Calculated properties

formula & case & method & remark & core-level Hf 4f7/2 binding-energy shift (relative to the substrate's own line) [eV] \\
\hline
amorphous HfO2 with 6.7 F per nm² & surface Hf atom (bonded to 5 O and F, and to Cl of the adsorbate; 3.4 Å below the adsorbate-free surface's top heavy atom) beside intact adsorbed ZrCl4, coverage 0.84 per nm² & PBEsol ΔSCF on r²SCAN+rVV10 geometries & its lab check passed, but had no case like this; one small patch, and a learned potential made the glass; the surface is metastable, as it has a lower form; a bond of the surface opens; less sure for a transition metal in a compound & 0.54 \\